DFT results

compound, space group, theory, states at the Fermi level [per eV per atom]
AgMgLaCa, No. 216, DFT (r2SCAN), 0.64
ZnIrNiSc, No. 47, DFT (r2SCAN), 0.19